DFT results

Q: What does vdW-DF2 give for PH3 adsorbed on bare Cu(110) (coverage 0.93 per nm², intact)?
A: The shortest bond length between an P atom of the adsorbate and an Cu atom of the surface is 2.32 Å.